According to BEEF-vdW, a neutral aluminum antisite on the cobalt site (AlCo) (site 4 of 4) in TiNbCo$_{8}$Al$_{2}$ in P3m1, no. 156 (36-atom cell, from the pure elements) (remark: doubtful: it includes the strain energy of another functional's geometry) has a defect formation energy of -0.6 eV.